DFT results

Within r²SCAN, Cu replacing Al at the coincidence interface between RuAl(110) and Ti(0001) (1 solute per 1.26 nm², 10:18 surface unit cell match, twist angle 5.3°, Ti strain -2.2% and -4.2%) (remark: not checked against measurements; an idealized interface, with no sites tried inside the Ti; a lower structure may exist; a lower, rearranged form isn't counted; the conductor would break within itself first) is found to have a ΔEFS of a substitutional solute, bulk RuAl site to RuAl fracture surface (negative if bound) of -0.30 eV.